[PBEsol on HSE06 geometries] wurtzite AlN, complex of N-site C and N-site C, charge +3, spin 1/2, about Cs symmetry, nucleus: N with 5 Al at 1.87 to 2.19 Å, 4.34 Å from the atom with the most spin: isotropic ¹⁴N hfcc = 3.65 MHz, ¹⁴N dipolar HFCC A_dip (A∥ = A_iso + 2A_dip) = 0.87 MHz, ¹⁴N quadrupole coupling constant e²qQ/h = 1.05 MHz, Voronoi spin population of the atom = 0.018 electrons